First-principles data

rutile SnO2 [P42/mnm], C on O's site, in its lowest form at each charge / HSE06 (remark: not checked against measurements) / relaxation volume (charge state +2, electron reservoir at the VBM): 6.1 Å3 / relaxation volume at charge +2, Fermi level at the bottom of the conduction band: 23.7 Å3 / sensitivity of the defect formation energy to biaxial tensile strain in the (001) plane, charge state +2, electron chemical potential at the VBM: 19 meV/% / strain sensitivity of the defect formation energy under [100] uniaxial tensile stress, signed minimum over orientations (q = +2, Fermi level at VBM): -30 meV/% / maximum strain derivative of the defect formation energy over orientations, uniaxial tension along [100], charge state +2, Fermi level at the VBM: 38 meV/%
isolated system of one neutral potassium atom and one neutral ruthenium atom, for the lowest state found, signed by the polarity of the ruthenium end / scalar-relativistic r²SCAN / dipole at 0.6 Å internuclear separation: -1.28 D / dipole at 0.7 Å internuclear separation: -0.90 D / dipole at 0.8 Å internuclear separation: -0.35 D / dipole at 0.9 Å internuclear separation: 0.81 D / dipole at 1 Å internuclear separation: 1.78 D / dipole at 1.1 Å internuclear separation: 1.24 D
the aqueous cleavage of the Si-O bond of Si(OH)2-O in the ring Si(OH)2O(SiH2O) (a cluster model of strained SiO2) by F⁻, 3 further explicit waters, etchant at 1 mol/L, associative path / ωB97M-V/C-PCM//B3LYP-D4 (remark: this method missed its lab check) / reactant-complex free energy at 25 °C, referenced to the free reactants: 1.0 kJ/mol / ΔG_TS1 relative to the sum of the isolated reactants (Si–F bond making, T = 25 °C): 19.3 kJ/mol / ΔG(INT) vs. separated reactants (adduct, 25 °C): -37.1 kJ/mol / Gibbs energy at 25 °C of the second transition state, where the silicon–oxygen bond breaks, referenced to infinitely separated reactants: -32.5 kJ/mol / free energy of the product complex with respect to the isolated reactants at 25 °C: -82.6 kJ/mol
the Al vacancy on fcc Al(331), ideal cut / r²SCAN + transition-state theory with r²SCAN vibrations (remark: this method missed its lab check on pure metals' adatoms) / log10[Dd (cm²/s)] along [-110] at T = 300 °C: -7.7 / decimal logarithm of the thickness-weighted surface mass diffusivity δD in cm³/s at 100 °C, [-110] direction: -21.3 / decimal logarithm of the thickness-weighted surface mass diffusivity δD in cm³/s at 300 °C, [-110] direction: -17.4 / decimal logarithm of the thickness-weighted surface mass diffusivity δD in cm³/s at 400 °C, [-110] direction: -16.2
biaxially strained H-covered Si(001)-(2×1), ε = +3.0%, reaction Ge (second layer) + Si (top layer) → Ge (top layer) + Si (second layer) (direct exchange between the top two layers; the two bonded atoms swap places directly, with no adatom or vacancy to help), slab model with a 2.51 nm² lateral cell / transition-state theory on r²SCAN+rVV10 (remark: not checked against measurements) / log10 of the rate coefficient for crossing the barrier, in s⁻¹, at 400 °C: -12.4 / log10 of the rate coefficient for crossing the barrier, in s⁻¹, at 600 °C: -6.3 / log10 of the rate coefficient for crossing the barrier, in s⁻¹, at 800 °C: -2.4 / log10 of the rate coefficient for crossing the barrier, in s⁻¹, at 1000 °C: 0.2
initially bare Cu(111), then modified (added H: 18.2 per nm²), recoil ejection of H from the surface, kick along the outward normal to the H atom, which has 3 H-Cu bonds to the surface and is outermost, 0.66 nm² cell at 0 K, one trajectory after a recoil of 2.491 eV / r²SCAN molecular dynamics / magnetization integrated over the atomic spheres of the H at 2.55 fs: 0.00 Bohr magnetons / magnetization integrated over the atomic spheres of the H at 5.75 fs: 0.00 Bohr magnetons / magnetization integrated over the atomic spheres of the H at 10.77 fs: 0.32 Bohr magnetons / magnetization integrated over the atomic spheres of the H at 16.95 fs: 0.36 Bohr magnetons
wurtzite beryllia, tantalum on the beryllium site / r²SCAN with HSE06 band edges / highest stable defect charge state: 3 e
amorphous 5:1:3 indium-gallium-zinc oxide, O atom (neighbours Zn at 1.96 Å (which has 4 O), Zn at 1.98 Å (4 O), In at 2.16 Å (5 O), In at 2.28 Å (6 O)), pristine, quenched model 3, 1 eV broadening, energies calibrated against the measured ZnO peak / r²SCAN with half a core hole (remark: such values missed their lab check; a learned potential made the glass) / rising-edge energy at 0.25 Mb in the O K-edge absorption spectrum: 531.84 eV / centroid energy of the O K-edge absorption spectrum between 528 and 548 eV: 538.47 eV / O K-edge XAS peak position (1st of 2 peaks): 533.8 eV / energy of the 2nd of 2 maxima in the oxygen K-edge X-ray absorption spectrum: 537.2 eV
the gas-phase reaction TaCl5 + HF → TaFCl4 + HCl / ωB97M(2)//PBE0-D3(BJ) / molar enthalpy of reaction, Δ_rH_m, at 298 K: -32.0 kJ/mol
4H-silicon carbide [P6₃mc], fluorine on the carbon site, polytype 4H, site C_h, q = +3, N_def = 1E20 cm^-3, carrier scattering excluded / HSE06 (partly with r²SCAN force constants) + T-matrix and Boltzmann transport (remark: the same calculation in r2SCAN missed its lab check on dopants that give free carriers; the defect's scattering is probably a little low; rough, as a distortion around the defect is nearly unstable) / mean phonon scattering rate at 2 THz due solely to defect-induced IFC changes: 0.72 ns⁻¹ / mean phonon scattering rate at 3 THz due solely to defect-induced IFC changes: 7.6 ns⁻¹ / mean phonon scattering rate at 4 THz due solely to defect-induced IFC changes: 240 ns⁻¹ / mean phonon scattering rate at 6 THz due solely to defect-induced IFC changes: 100 ns⁻¹ / mean phonon scattering rate at 8 THz due solely to defect-induced IFC changes: 61 ns⁻¹ / mean phonon scattering rate at 12 THz due solely to defect-induced IFC changes: 72 ns⁻¹
MnP-type IrSi [Pnma] / PBEsol (remark: not checked against measurements; the lattice has imaginary phonons at 295 K in one or more functionals) / Sharvin conductance per unit area through the (111) plane: 0.573 ×10¹⁵ S/m² / ⟨G/A⟩ in the ballistic limit, averaged over all plane normals: 0.441 ×10¹⁵ S/m²
wet-etch step in which HF in water breaks the Ge-S bond of the GeS₂ cluster model GeH₂(OH)-SGeH₃, 3 additional explicit H₂O, etchant at 1 mol L⁻¹, associative reaction path / ωB97M-V/SMD//B3LYP-D4 (remark: this method missed its lab check) / Gibbs energy of activation at 25 °C taken as the largest increase from the reactants or any preceding minimum: 72.0 kJ/mol / log₁₀(k_TST/s⁻¹) per bond (25 °C, [etchant] = 1 M): 0.2 / log_10 of the second-order transition-state theory rate constant per bond in M⁻¹ s⁻¹ (25 °C, dilute limit): 0.2
InGaZnO₄ with an amorphous structure, Ga atom (bonded to 4 O; 3.03 Å from the defect) at an O vacancy (charge 0; the missing O was bonded to 2 In and 1 Ga; nearest metals In at 1.9 Å, In at 1.9 Å, Ga at 3.0 Å, In at 3.1 Å and Ga at 3.5 Å) / HSE06 on r²SCAN geometries (remark: such values missed their lab check; a learned potential made the glass) / ⁷¹Ga quadrupolar coupling constant C_Q: 27.6 MHz
amorphous In-Zn oxide (In:Zn = 1:3), H atom (neighbours Zn at 1.89 Å (which has 5 O), Zn at 2.18 Å (4 O); nearest O at 2.19 and 2.48 Å) with the most spin in its sphere at interstitial H (charge 0; as H on metal; nearest metals Zn at 1.9 Å, Zn at 2.2 Å, Zn at 2.7 Å, Zn at 2.7 Å and Zn at 2.9 Å) / HSE06 on r²SCAN geometries (remark: a learned potential made the glass; this form is never the stable one in HSE06) / isotropic part of the ¹H hyperfine tensor: 1116 MHz / ¹H hyperfine interaction along the principal axis of weakest coupling: 1111 MHz / ¹H HFCC (intermediate-magnitude principal component): 1117 MHz / ¹H hyperfine coupling tensor principal component (largest in magnitude): 1120 MHz
dissociation of adsorbed SiH₂F into SiHF* and H* on Si-terminated TaSi₂(10-12) / optB88-vdW//rev-vdW-DF2 (remark: the same calculation in rev-vdW-DF2 missed its lab check; the surface itself rearranges) / activation barrier relative to the adsorbed reactant: 0.27 eV
clean C54 TiSi₂(001) surface, C atom (bonded to H, 2 C and Co, and to Ti of the surface; C-C 1.43 Å, C-Co 2.16 Å, C-surface Ti 2.33 Å) of intact adsorbed CoCp2, coverage = 0.64/nm2 / r²SCAN+rVV10 (remark: the thin slab distorts; the surface is metastable, as it has a lower form; partly dissociated, with a bond stretched by over 18%) / r(C-H): 1.11 Å / z − z(top heavy atom of the adsorbate-free surface): 2.6 Å
a-Si₃N₄ (NH₂ areal density = 4.3 nm⁻², NH areal density = 4.3 nm⁻²), etch step (*N)3Si(NH2) + HF(g) + NH3(g) → (*N)2SiF(NH2) + *NH + NH3(g) (HF breaking the Si-N back bond, with NH3 as the proton's relay), scission of the 1.77 Å bond at the Si with starting Si-N bonds of 1.72, 1.75, 1.77 and 1.77 Å, in-plane cell area 1.16 nm² / rev-vdW-DF2//r²SCAN+rVV10 (remark: not checked against measurements; one patch of a glass that a learned potential made; one site of one small amorphous model; the surface is metastable, as it has a lower form) / pre-reaction coadsorption energy of the two molecules (negative values indicate binding): -1.34 eV
a 3-atom Mo cluster on α-cristobalite SiO2(101) with 4.9 single silanols per nm², unreacted with the surface / PBEsol (remark: the same calculation in r2SCAN+rVV10 missed its lab check; rests on an intact structure that is metastable against reacting with the surface; the flat form isn't level) / energy of the heaped or upright form less the flat-lying form: 0.34 eV
indium gallium oxide (amorphous, 1 In per 1 Ga), In atom (neighbours O at 2.13, 2.13, 2.24, 2.30 and 2.37 Å; H at 1.88 Å; nearest metal In at 3.15 Å; 1.88 Å from the defect) at an O vacancy holding one H (charge +1; as H on metal; the missing O was bonded to 2 In and 1 Ga; nearest metals In at 1.8 Å, In at 2.0 Å, Ga at 2.8 Å, In at 3.6 Å and Ga at 3.7 Å) / HSE06 on r²SCAN geometries (remark: such values missed their lab check, which had only other elements; a learned potential made the glass; includes a lasting rearrangement of the glass; the sign means little, as η is near 1) / ¹¹⁵In nuclear quadrupole coupling constant (C_Q): 231 MHz / asymmetry parameter η of the electric field gradient tensor: 0.97
dissociation of adsorbed IrO(CH₂CHCH₂) into adsorbed Ir(CH₂CHCH₂) and O on Ir(211) / RPBE//rev-vdW-DF2 (remark: this method puts whole depositions too far uphill) / ΔEr (each adsorbed species calculated separately): -0.89 eV
a free-standing (001) film of 6 cation layers cut from polar orthorhombic (Pca21) ZrO2, polar axis c, with 1 × (3 O replaced by 2 N) on each face per 27 Å² cell, faces named by its polarization as cut / r²SCAN on r²SCAN+rVV10 geometries (remark: not checked against measurements) / ΔE_bulk of the parent phase relative to the m-phase (P21/c): 50.0 meV per cation
bare Rh(111) surface, surface Rh atom (bonded to H and 9 Rh; 0.1 Å above the adsorbate-free surface's top heavy atom) beside intact adsorbed SiMe4, coverage = 1.01/nm2 / PBEsol ΔSCF on r²SCAN+rVV10 geometries (remark: its lab check passed, but had no case like this) / binding energy Eb of the rhodium 3d5/2 level with respect to the Fermi energy after calibration to one experimental line: 306.85 eV / Rh 3d5/2 binding energy shift relative to the substrate peak: -0.37 eV
wet-etch step in which HF in water breaks the Si-Ge bond of the SiGe cluster model Si(GeH₃)₂(OH)-GeH₃, 3 additional explicit H₂O, etchant at 1 mol L⁻¹, associative reaction path / LC-ωPBE-D3(BJ)/SMD//B3LYP-D4 (remark: this method missed its lab check; ωB97M-V's barriers for Ge and SiGe are far above those from measured etch rates) / Gibbs energy of activation at 25 °C taken as the largest increase from the reactants or any preceding minimum: 92.7 kJ/mol / log₁₀(k_TST/s⁻¹) per bond (25 °C, [etchant] = 1 M): -3.4
RuCl(NH₂) + Cl⁻ channel of DEA to gaseous RuCl₂(NH₂) / CCSD(T)//ωB97X-D3(BJ) (remark: not checked against measurements) / thermodynamic energy threshold E_thr at 0 K: -0.46 eV